First-principles data

[r2SCAN] titanium tantalum niobium carbide TiTa₂NbC₄ (space group R3m), neutral Ti(Ta) defect (site 2 of 2), 32-atom cell, from the pure elements: E_form = -1.04 eV
[r2SCAN+SOC] cerium palladium antimonide CePdSb₂ (space group P4/nmm), neutral V(Sb) defect (4-fold site), 32-atom cell (remark: doubtful: the average over energy may be far from the value at the Fermi level itself, and can even change the other way): density of states within about 0.4 eV of the Fermi energy = 1.786 states/eV per atom
[CAM-B3LYP] VNa₃O₃S (space group R3c), Cl(S) defect, 1 in 4: calculated electronic gap between occupied and empty levels = 5.457 eV, net μ_spin per cell = 1 μ_B, largest atomic spin magnetic moment = 0.886 μ_B
[r2SCAN+D3(BJ)-ATM] Rh₃Cu₇ intermetallic (space group C2/m), (110) surface plane, 3.5 Å film: calculated bandgap energy = 0.00 eV